crystal; case; theory; remark; relative Gibbs energy of the post-reaction complex (25 °C, separated reactants as zero) [kJ mol⁻¹]
hydrolysis of the Si–N bond in the silicon nitride cluster model Si(NH₂)(OH)₂-NHSiH₃ by water in aqueous solution; associative route in pure H₂O, 3 explicit waters in addition to the reactants; r2SCAN-D4/SMD//B3LYP-D4; this method missed its lab check; -41.0
the aqueous cleavage of the Si-F bond of Si(OH)3-F by water (helped by NH3); 3 further explicit waters, etchant at 1 mol/L, associative path; r2SCAN-D4/SMD//B3LYP-D4; this method missed its lab check; -11.9
cleavage of the Si–N bond of the silicon nitride cluster model Si(NH₂)(OH)₂-N(SiH₃)₂ by HF in aqueous solution; with 3 extra explicit water molecules and 1 M etchant, via an associative route; r2SCAN-D4/SMD//B3LYP-D4; this method missed its lab check; -74.3
F⁻-promoted hydrolytic rupture of the silicon–silicon bond in a SiH(SiH₃)₂-SiH₃ cluster representing silicon in aqueous medium; with 3 extra explicit water molecules and 1 M etchant, via an associative route; r2SCAN-D4/SMD//B3LYP-D4; this method missed its lab check; -21.1
cleavage of the Ga–As bond by H₂SO₄ in water for the Ga(OH)₂(H₂O)-AsH₂ cluster model of GaAs; microsolvated by 3 additional H2O, c(preassociated etchant) = 1 mol/L, entering ligand first adds to the metal center; r2SCAN-D4/SMD//B3LYP-D4; "this method missed its lab check; includes the metal's uptake of water; the metal may hold too few waters"; -41.0
Si-Si cleavage step in aqueous HF₂⁻ etching of the silicon beneath the native oxide (modeled with the Si(OSiH₃)₂(SiH₃)-SiH₃ cluster); with 3 extra explicit water molecules and 1 M etchant, via an associative route; LC-ωPBE-D3(BJ)/SMD//B3LYP-D4; this method missed its lab check; -99.6
bond-breaking attack by aqueous H₂O₂, whose O–O bond stays intact, on the Sn–O bond of the Sn-silicate model cluster Sn(OH)₃–OSi(OH)₃; 3 added explicit waters, c(etchant) = 1 mol/L, via initial addition of the new group to the metal; PBE0-D3(BJ)/SMD//B3LYP-D4; "this method missed its lab check; includes the metal's uptake of water; the metal may hold too few waters; forms with a further bridge, which can be much lower, were left out"; -5.8
silicon nitride wet-etch step in which aqueous F⁻ with NH₄⁺ breaks the Si-N bond of the model cluster Si(NHSiH₃)₂F-NHSiH₃; associative reaction path, 1 M etchant as a preformed complex, 3 added explicit waters; r2SCAN-D4/SMD//B3LYP-D4; this method missed its lab check; -28.9
Si–H cleavage reaction of Si(OH)F₂-H with OH⁻ in water; with 3 extra explicit water molecules and 1 M etchant, via an associative route; PBE0-D3(BJ)/SMD//B3LYP-D4; this method missed its lab check; -124.8
the aqueous cleavage of the Si-O bond of Si(OH)3-OSi(OH)3 (a cluster model of SiO2) by water (helped by NH4⁺); 3 further explicit waters, etchant at 1 mol/L, associative path; r2SCAN-D4/SMD//B3LYP-D4; this method missed its lab check; 17.9
wet-etch step in which aqueous NH₂O⁻ breaks the Ge-Si bond of the SiGe cluster model Ge(SiH₃)(OH)₂-SiH₃; with 3 extra explicit water molecules and 1 M etchant, via an associative route; ωB97M-V/C-PCM//B3LYP-D4; this method missed its lab check; -27.0
the aqueous cleavage of the Si-O bond of Si(OSiH3)F2-OSiH3 (a cluster model of SiO2) by HF2⁻ with NH4⁺; 3 further explicit waters, etchant at 1 mol/L, its parts already together, associative path; r2SCAN-D4/SMD//B3LYP-D4; this method missed its lab check; -8.1
the aqueous cleavage of the Si-Ge bond of Si(GeH3)(OH)2-GeH3 (a cluster model of SiGe) by HF2⁻; 3 further explicit waters, etchant at 1 mol/L, associative path; LC-ωPBE-D3(BJ)/SMD//B3LYP-D4; this method missed its lab check; -79.6
H₃O⁺-assisted Si–N scission of Si(NHSiH₃)(OSiH₃)(OH)-NHSiH₃ (SiON cluster model) by HF in water; associative reaction path, 1 M etchant as a preformed complex, 3 added explicit waters; LC-ωPBE-D3(BJ)/SMD//B3LYP-D4; this method missed its lab check; -64.8
aqueous cleavage of the Ge-O bond of Ge(GeH3)3-OH (a cluster model of germanium) by HF2⁻; with 3 extra explicit water molecules and 1 M etchant, via an associative route; ωB97M-V/C-PCM//B3LYP-D4; this method missed its lab check; 11.7
the aqueous cleavage of the In-Sb bond of InCl2(H2O)-SbH2 (a cluster model of InSb) by HBr; 3 further explicit waters, etchant at 1 mol/L, its parts already together, a path on which the metal first binds the new group; PBE0-D3(BJ)/SMD//B3LYP-D4; "this method missed its lab check; includes the metal's uptake of water; the metal may hold too few waters"; 27.0